rev-vdW-DF2 run on surface reaction CH₃CHCH₂* → CH₂CHCH₂* + H* on the Si-terminated IrSi(011) surface (axes b < a < c) (remark: not checked against measurements) finished: reaction energy relative to isolated adsorbed species, without coadsorbate interactions = -0.17 eV
ωB97M-V/C-PCM//B3LYP-D4 with no outer waters and a literature proton hydration energy run on the aqueous half-reaction [Ir(NH3)4(H2O)2]⁴⁺ + e⁻ ⇌ [Ir(NH3)4(H2O)2]³⁺ (remark: the same calculation in ωB97M-V/SMD missed its lab check) finished: E°_red (vs. SHE) = 3.62 V
r²SCAN on r²SCAN+rVV10 geometries run on bare (110)-oriented molybdenum surface, N atom (bonded to 3 F, and to Mo of the surface) of intact adsorbed NF3, areal coverage of 0.89 per square nanometer (remark: at best metastable, as a reacted form is lower) finished: N Bader charge (ground state) = 0.69 e, Bader atomic charge q(N) in the core-hole final state, hole charge counted = 0.24 e, Bader electron gain ΔN of the adsorbate in response to core ionization (overestimates the transferred charge) = 1.10
ωB97M-V//ωB97X-D3(BJ) run on the gas-phase dissociation AlF3(NHMe2)⁺ (in loosely held pieces) → AlF3 + HNMe2⁺ (remark: not checked against measurements) finished: reaction energy for dissociation at 0 K = 0.41 eV
GGA-PBEsol run on isolated Cu adatom on a pseudomorphic Nb monolayer on Ta(110) (remark: the same calculation in r2SCAN+rVV10 missed its lab check on metal adatoms; the added element's arrangement is assumed) finished: adatom adsorption energy, E_ads = E(slab+atom) − E(slab) − E(atom) = -3.690 eV
LAK ΔSCF on r²SCAN geometries run on amorphous In-Zn oxide (In:Zn = 2:1), In atom (with a share of the trapped electrons; neighbours O at 2.14, 2.26, 2.27 and 2.40 Å; nearest metal In at 2.94 Å; 3.17 Å from the defect) at interstitial H (charge -1; as a hydroxyl; nearest metals In at 2.6 Å, Zn at 2.7 Å, In at 2.7 Å, In at 2.7 Å and Zn at 2.8 Å) (remark: not checked against measurements; a learned potential made the glass; it may ionize in a larger cell; metals trap two of the electrons, and in HSE06 such forms are almost never as stable as charge +1; without the cell's charged background, about 0.2 eV higher per unit of positive charge) finished: In 3d core-level shift (CLS) from the mean In binding energy in the pristine film = -0.54 eV
r²SCAN+rVV10 run on Y-substituted m-phase ZrO₂ (P21/c) with an Y cation fraction of 6.25% and a compensating O-vacancy fraction of 1.56%, film constrained in plane to the (001) net of the polar phase, biaxially strained by +1%, own lowest-energy orientation, alloy modeled by one Zr₃₀Y₂O₆₃ SQS finished: mean qB(Y) = 2.25 e, mean qB(Zr) = 2.68 e, mean qB(O) = -1.35 e
r²SCAN run on amorphous In-Ga-Zn oxide (In:Ga:Zn = 2:1:1), In atom (neighbours O at 2.10, 2.13, 2.15, 2.22 and 2.23 Å; nearest metal Ga at 2.99 Å; 4.42 Å from the defect) at an O vacancy (charge +1; the missing O was bonded to 3 In; nearest metals In at 1.8 Å, In at 2.1 Å, In at 2.3 Å, In at 3.1 Å and Ga at 3.3 Å) (remark: not checked against measurements; a learned potential made the glass; it may ionize in a larger cell; this method's Ga and In couplings were 30 to 70% too small in two measured radicals; the isotropic part lacks core polarization; this form is never the stable one in HSE06) finished: Fermi contact term for ¹¹⁵In = 342 MHz, ¹¹⁵In hyperfine interaction along the principal axis of weakest coupling = 335 MHz, principal value of A(¹¹⁵In) with the second-largest magnitude = 335 MHz, A_max(¹¹⁵In) (hyperfine principal value of largest magnitude) = 355 MHz
HSE run on interstitial H near the interface of HfO2 on Si(001), 3.7 Å into the Si from interface 1, the upper (001) face of Si against HfO2, bonded to 2 Si at charge +1, bonded to 1 Si at charge -1 (remark: one site in one model; its depth differs with its charge) finished: net spin moment, q = -1 = 0.00 μ_B, H–Si bond length, the shortest bond of the H atom, in charge state -1 = 1.695 Å, IAO atomic charge of H for the defect in charge state -1 = -0.24 e
r²SCAN run on layered hexagonal AlN doped with 50 cat% Ga, held flat, 0 GPa, Al₂₄Ga₂₄N₄₈ quasirandom supercell, single configuration (remark: not checked against measurements) finished: relative energy with respect to the wurtzite phase = 403.4 meV per formula unit
ωB97M-V//ωB97X-D3(BJ) run on gaseous SnMe2(iPr), name: isopropyldimethyltin (remark: not checked against measurements) finished: vertical IP = 7.04 eV, adiabatic ionization energy (AIE) = 6.20 eV, vertical first electron affinity = 0.98 eV, adiabatic electron affinity = 1.64 eV, vertical detachment energy of the anion = 2.02 eV
ωB97X-D3(BJ) run on gaseous WCl5(PMe3)⁻, triplet, anion of: pentachloro(trimethylphosphine)tungsten finished: distance from the W centre to the nearest ligand Cl atom = 2.373 Å, longest center-to-ligand W–Cl distance = 2.389 Å, distance between the tungsten and phosphorus atoms = 2.482 Å, minimum Cl-W-Cl angle = 89 degrees, ∠(Cl–W–Cl)_max = 174 degrees, smallest Cl–W–P valence angle = 84 degrees
r²SCAN+rVV10 run on SnCl₄ on the bare TiN(100) surface, adsorbed without dissociation, 0.86/nm² finished: deformation energy of the substrate = 0.75 eV, distortion energy of the adsorbate, E_dist,ads = 4.45 eV, E_int between the deformed adsorbate and surface = -10.49 eV, nonlocal dispersion contribution to the adsorption energy = -0.63 eV, change in zero-point vibrational energy on adsorption = 0.01 eV, highest harmonic wavenumber of the adsorbate = 313 cm^-1
B3LYP-D4/C-PCM with no outer waters run on aqueous [Ge(C6H4O2)(OH)4]²⁻, octahedral, singlet, ligand bound by 2 phenolic O; ligand, in any protonation state: catecholate finished: highest harmonic vibrational frequency = 3811 cm^-1
optB88-vdW//rev-vdW-DF2 run on O-covered Ir(211) surface (atomic O adlayer), in-plane cell area 1.09 nm² (remark: the surface itself rearranges) finished: average formation energy per adsorbed species at 18.3 per square nanometre, relative to O₂ in the gas phase = -1.29 eV
transition-state theory on r²SCAN-D4//PBE0-D3(BJ) run on the gas-phase reaction RuCp2 + NH3 → RuCp(NH2) + CpH (remark: not checked against measurements; the saddle lies below the separated products; the barrier from the reactants' complex may be much higher) finished: log10 of the rate per molecule in s⁻¹ at a co-reactant partial pressure of 100 Pa and 200 °C = -21.7, log10 of the rate per molecule in s⁻¹ at a co-reactant partial pressure of 100 Pa and 300 °C = -16.1, log10 of the rate per molecule in s⁻¹ at a co-reactant partial pressure of 100 Pa and 400 °C = -12.3
r²SCAN+rVV10 run on porous organosilicate glass (SiCOH) with two methyl groups to three Si (modelled as Si27C18O45H54), one Kr atom, at one cell's bottleneck, centred 2.56 Å from the nearest atom of the undisturbed glass, closest contact Kr to H 2.92 Å, at the transition state (remark: the glass is a bond-switching model) finished: net charge on the Kr atom by Bader partitioning = 0.01 e, greatest distance moved by any atom of the glass = 0.37 Å, strain energy of the glass network = 0.05 eV
r²SCAN+rVV10 run on SiH4 adsorbed on amorphous SiO2 with 2.1 OSiMe3 and 2.1 OH per nm², coverage 0.69 per nm², intact (remark: distant slab atoms move, so it may depend on the cell's size; one small patch, and a learned potential made the glass; the surface is metastable, as it has a lower form) finished: deformation energy of the substrate = 0.09 eV, distortion energy of the adsorbate, E_dist,ads = 0.01 eV, E_int between the deformed adsorbate and surface = -0.41 eV, nonlocal dispersion contribution to the adsorption energy = -0.21 eV, change in zero-point vibrational energy on adsorption = 0.06 eV, highest harmonic wavenumber of the adsorbate = 2253 cm^-1
HSE run on anatase TiO₂ (I4₁/amd, no. 141), fluorine substituting for oxygen (F_O), μi = μi(pure element) for every species (remark: not checked against measurements) finished: E_form (EF at midgap) = -2.21 eV, energetically most favorable charge state, Fermi level halfway between VBM and CBM = 1 e, defect formation energy of the +1 charge state for EF at the valence band edge = -4.05 eV
r²SCAN run on a-InGaZnO (In:Ga:Zn = 2:2:1), Ga atom (bonded to 5 O; 2.55 Å from the defect) at interstitial H (charge +1; as a hydroxyl; nearest metals Ga at 2.4 Å, Zn at 2.5 Å, Ga at 2.5 Å, Ga at 2.8 Å and In at 2.9 Å) (remark: not checked against measurements; a learned potential made the glass; includes a lasting rearrangement of the glass; without the cell's charged background, about 0.2 eV higher per unit of positive charge; with the core hole its sign may differ) finished: ΔEB(Ga 1s, initial state) with respect to the pristine-film Ga average = 0.12 eV, ΔEB(Ga 1s, initial state) with respect to the same site in the defect-free cell = -0.27 eV
transition-state theory on ωB97M(2)//PBE0-D3(BJ) run on gas-phase reaction InCl2(NHtBu) → InCl2(NH2) + Me2C=CH2 (remark: not checked against measurements) finished: log10 of the high-pressure-limit unimolecular rate constant k∞ in s⁻¹ at 200 °C = -18.9, log10 of the high-pressure-limit unimolecular rate constant k∞ in s⁻¹ at 300 °C = -13.2, log10 of the high-pressure-limit unimolecular rate constant k∞ in s⁻¹ at 400 °C = -9.2
transition-state theory on r²SCAN+rVV10 run on Ru (0001), bare, tetrakis(dimethylamido)hafnium adsorbed on a full inhibitor layer of acetylacetone (enol) (bound by Hacac → C5H7O2* + ½ H2; 2.5 per nm²), 10 Pa gas pressure, 1.57 nm² cell (remark: not checked against measurements; with estimated vibrations) finished: log10 of the equilibrium site occupancy (fraction of sites) by the intact molecule at 250 °C, neglecting reactions = -6.7
r²SCAN+rVV10 run on paired La_Zr and V_O at the 180° DW on (100) in o-ZrO₂ (Pca2_1), no sign change of the tetragonal X2⁻ mode, polar layers in register, net charge +1, defect at fractional positions (0, 0, 0) and (0.25, -0.25, 0.25) of the nonpolar parent, O site with CN = 3, wall area 51 Å² per defect, wall migration by the shift-inside path (O stays in its cation tetrahedron) (remark: not checked against measurements; depends on the cell's width) finished: clean-wall barrier for an equal wall area = 0.171 eV
r²SCAN-D4//ωB97X-D3(BJ) run on gaseous SiF3(NHMe), name: trifluoro(methylamino)silane (remark: not checked against measurements; the ion is at best metastable; a dipole-bound anion wouldn't show in this basis) finished: adiabatic electron affinity = -0.64 eV
r²SCAN run on interstitial H in a stack of monoclinic HfO2(010) between Mo(110) electrodes, 3.2 Å inside the electrode from interface 1, 9.4×10¹³ per cm² (remark: one site in one model; not checked against measurements) finished: E^f at EF of the metal electrode, vs. H₂ molecules = 0.42 eV
GGA-PBEsol run on W(110)/a-HfO₂/W(110) sandwich structure with 6.2 additional oxygen atoms per square nanometre, at interface 2 (remark: one small model of the interface; the same calculation in HSE06 failed its lab check) finished: electron barrier height ΦB,n at the electrode/oxide interface = 0.79 eV
HSE06 on r²SCAN geometries run on Ga₂O₃ in the amorphous state, O atom (bonded to 3 Ga at 1.84 to 2.00 Å), melt-quench model no. 4, without defects (remark: such values missed their lab check; a learned potential made the glass) finished: ¹⁷O quadrupolar coupling constant C_Q = 5.65 MHz
HSE run on tetragonal HfNi₄P₂ (P4₂/mnm, no. 136), r2SCAN-relaxed structure finished: ballistic-limit conductance per cross-sectional area, current crossing the (001) plane = 0.620 ×10¹⁵ S/m², ballistic-limit conductance per cross-sectional area, current crossing the (100) plane = 0.615 ×10¹⁵ S/m², ballistic-limit conductance per cross-sectional area, current crossing the (110) plane = 0.653 ×10¹⁵ S/m², ballistic-limit conductance per cross-sectional area, current crossing the (101) plane = 0.635 ×10¹⁵ S/m², ballistic-limit conductance per cross-sectional area, current crossing the (111) plane = 0.641 ×10¹⁵ S/m²
LAK on r²SCAN geometries run on amorphous In-Ga-Zn oxide (In:Ga:Zn = 4:1:1), In atom (bonded to 6 O at 2.09 to 2.35 Å), defect-free, quenched sample 3 (remark: such values missed their lab check, which had only other elements; a learned potential made the glass) finished: ¹¹⁵In nuclear quadrupole coupling constant (C_Q) = -250 MHz
HSE06 on r²SCAN geometries run on CdTe (F-43m), slip by 1/2[1-10] on (111), in the shuffle set, with 10×10²⁰ free holes per cm³ (remark: not checked against measurements) finished: γ_usf, relaxed parallel as well as perpendicular to the slip plane = 426 mJ/m²
HSE06+rVV10 on r²SCAN+rVV10 geometries run on one In atom on defect-free freestanding single-layer 1T-PtSe₂ (remark: the same calculation in r2SCAN+rVV10 missed its lab check; may not be converged) finished: binding strength at the deepest site, measured from the isolated atom (positive if bound) = 1.95 eV, transition-state energy for penetration relative to the free atom = 0.12 eV
rev-vdW-DF2 run on 4H-SiC(0001):OH (1 OH per top Si), band of the O-H stretch of hydrogen-bonded OH bonded to Si (one mode per cell) at the reacting site after the step O-H* + SiMe3(NMe2) → O-SiMe3* + HNMe2, in-plane cell area of 1.0 nm² (remark: an idealized termination; the product may have lower forms) finished: average interatomic distance in the bonds that stretch = 0.976 Å